DFT results

Mg6VO7 in R-3, start: HSE06 by G0W0@HSE06 → G0W0 quasiparticle band gap with an HSE06 starting point 4.50 eV, smallest direct QP gap between same-spin bands from one-shot GW on HSE06 4.59 eV, spin splitting of the conduction band edge (HSE06+G0W0) 0.00 eV, valence band edge spin splitting (HSE06+G0W0) 0.00 eV